crystal; system; method; remark; oxygen-17 quadrupolar coupling C_Q [MHz]
amorphous InGaZnO4 cooled from the melt at 3 K/ps; O atom (bonded to 1 In, 1 Ga and 2 Zn at 1.84 to 2.20 Å), melt-quench model no. 8, without defects; HSE06 on r²SCAN geometries; "such values missed their lab check; a learned potential made the glass"; 3.90